{"compound": "Ge2SiC", "space_group": "No. 160", "system": "neutral Ge vacancy (4-fold site), cell size N_atoms = 28", "method": "optB88-vdW", "remark": "doubtful: the average over energy may be far from the value at the Fermi level itself, and can even change the other way", "density of states within about 0.4 eV of the Fermi level [states/eV per atom]": 0.119}
{"compound": "intermetallic RuRh2Co", "space_group": "No. 123", "system": "(110) facet, film thickness 3.7 Å", "method": "LDA", "remark": "doubtful: it includes the strain energy of another functional's geometry", "surface energy [J/m2]": 3.07}